We ran MACE-MPA-0+D3(BJ) (machine-learned potential) on GeSbSe [C2/m] and found that its mean atomic volume is 26.7 Å^3/atom.

When hexagonal Ta-Sn compound TaSn2 [P6_422] is calculated with HSE, the near-Fermi-level density of states (DOS, window half-width ≈ 0.2 eV) is 0.410 states/eV per atom.

We ran GW (G0W0@r²SCAN) on monoclinic lead zirconium titanium oxide Pb4Zr3TiO12 [Cm] and found that its calculated maximum bandgap in the neighbourhood of the Fermi energy is 3.822 eV and its calculated gap between the highest occupied and lowest unoccupied levels is 3.822 eV.

We ran r²SCAN on a neutral missing Cu atom (v_Cu) in trigonal Ag-Cu-In compound Ag4CuIn3 [P3m1] (calculated in a cell of 32 atoms) and found that its average outward relaxation of the first-neighbor shell around the defect is -0.054 angstrom.

We ran optB86b-vdW on stannite HgCu2GeS4 [I-42m] and found that its calculated gap between the highest occupied and lowest unoccupied levels is 0.050 eV.

We ran rev-vdW-DF2 on a Sb-for-Sn substitution (Sb_Sn) in hexagonal chromium tin oxide CrSnO2 [P6_3/mmc] (sublattice concentration 1/8) and found that its near-Fermi-level density of states (DOS, window half-width ≈ 0.4 eV) is 0.155 states/eV per atom, its spin polarisation near the Fermi level is 27.59 %, its net spin magnetisation per cell is 23.67 Bohr magnetons and its largest local magnetic moment (spin contribution) is 2.870 Bohr magnetons.

When the (100) surface plane of tetragonal Co-Pd-Ni compound CoPdNi2 [I-4m2] (t_film = 7.1 Å) is calculated with GGA-PBEsol, the surface energy is 2.42 J m⁻².

When monoclinic francium yttrium lutetium sulfide Fr3Y2LuS6 [C2/m] is calculated with HISS (remark: doubtful), the electron effective mass is 0.42 mₑ.